bulk diffusion of H in Mo was studied in RPBE (remark: the same calculation in r2SCAN missed its lab check), where its overall diffusion activation energy (migration plus any defect formation) equals 0.16 eV.